{"compound": "CH2C(O)O adsorbed on Rh(111)", "method": "rev-vdW-DF2", "q_Bader(ads) [e]": -0.71, "work function shift on adsorption at 1 adsorbate per 1.01 nm² [eV]": 0.05, "highest adsorbate normal-mode frequency (harmonic approximation) [cm^-1]": 3091}